Simulation summary

diffusion of the Al vacancy along the coincidence interface of Al3Sc(111) with two sheets of graphene, 3 surface cells on 16 of graphene, rotated 30°, with graphene strained by 1.8% and 1.8%; rev-vdW-DF2 (remark: the same calculation in r2SCAN missed its lab check; an idealized interface); segregation energy relative to the same defect in bulk Al3Sc (negative = favourable): -0.14 eV
diffusion of the interstitial N along the Σ5 (310)[001] symmetric tilt grain boundary in L12 Al3Sc; r²SCAN (remark: not checked against measurements); segregation energy relative to the same defect in bulk Al3Sc (negative = favourable): -1.17 eV
diffusion of the Sc self-interstitial along the coincidence interface of Al3Sc(111) with N-terminated TiN(111), matched at 1:4 surface cells, rotated by 0°, TiN strained by -3.4% and -3.4%; GGA-PBEsol (remark: the same calculation in r2SCAN missed its lab check; an idealized interface; the defect's lowest form includes an antisite, and might come apart); segregation energy relative to the same defect in bulk Al3Sc (negative = favourable): -1.95 eV
diffusion of the Sc vacancy along the coincidence interface of Al3Sc(111) with Si-terminated 3C-SiC(111), lattices matched 4:13 by surface cells, in-plane rotation 13.9°, SiC lattice strained to fit by 4.1% and 4.1%; r²SCAN (remark: this method missed its lab check; an idealized interface); segregation energy relative to the same defect in bulk Al3Sc (negative = favourable): -0.58 eV
diffusion of the Al vacancy along the coincidence interface of Al3Sc(111) with O-terminated α-quartz SiO2(0001), lattices matched 3:4 by surface cells, in-plane rotation 30°, SiO2 lattice strained to fit by 1.7% and 1.7%; r²SCAN (remark: this method missed its lab check; an idealized interface; a lower structure may exist); segregation energy relative to the same defect in bulk Al3Sc (negative = favourable): -1.76 eV
diffusion of the Sc vacancy along the coincidence interface of Al3Sc(111) with Ti(0001), 1:4 lattice match, 0° rotation, strains of -1.6% and -1.6% in Ti; RPBE (remark: the same calculation in r2SCAN missed its lab check; an idealized interface); segregation energy relative to the same defect in bulk Al3Sc (negative = favourable): 0.02 eV
diffusion of the Sc self-interstitial along the coincidence interface of Al3Sc(111) with Ta-terminated WC-type TaN(0001), matched at 1:4 surface cells, rotated by 0°, TaN strained by -1.6% and -1.6%; GGA-PBEsol (remark: the same calculation in r2SCAN missed its lab check; an idealized interface; the defect's lowest form includes an antisite, and might come apart); segregation energy relative to the same defect in bulk Al3Sc (negative = favourable): -0.54 eV